First-principles data

According to DFT-LDA, BaSrO2 (No. 187) ((1+1) SL) has a volume of 18 Å³/atom.

At the DFT-LDA level, Ca2CuZn4Ge3 (No. 115) shows a volume of 17 Å³/atom.

At the r2SCAN meta-GGA level, MgAgP (P4/nmm) shows a volume of 18 Å³/atom.

According to PET-OMat-S (machine-learned potential), HfNbMn2 (No. 123) has a volume of 15 Å³/atom.

According to SCAN+rVV10, Ir4GaSn2Pb (No. 187) ((2+2) SL) has a volume of 19 Å³/atom.

According to rVV10, Zr2MoWSe8 (Pm) (2 + 2 superlattice) has a volume of 23 Å³/atom.

According to GGA-PBEsol, SiGeO4 (No. 4) ((2+2) SL) has a volume of 15 Å³/atom.

At the HSE06 hybrid DFT level, Ti2Ni2SiGe (P21/m) (2 + 2 superlattice) shows a volume of 13 Å³/atom.

At the GGA-PBEsol level, Cd2ScN (No. 166) shows a volume of 18 Å³/atom.

According to r2SCAN meta-GGA, HfZrTi2Ge2 (P4mm) (1 + 1 superlattice) has a volume of 18 Å³/atom.

According to MACE-MPA-0 (machine-learned potential), AgInSeS (No. 6) ((1+1) SL) has a volume of 27 Å³/atom.

According to r2SCAN meta-GGA, Ga2BiSb (No. 115) ((4+4) SL) has a volume of 30 Å³/atom.

At the r2SCAN+D3(BJ) level, Mg4ZnHgAs4 (P3m1) (1 + 1 superlattice) shows a volume of 20 Å³/atom.

At the PET-OMat-S (machine-learned potential) level, Hf4Ga2BC (No. 160) ((2+2) SL) shows a volume of 17 Å³/atom.

According to PET-OMat-S (machine-learned potential), Zr4CoPt (I422) has a volume of 19 Å³/atom.

According to r2SCAN+D3(BJ), HfVSe4 (No. 164) ((2+2) SL) has a volume of 23 Å³/atom.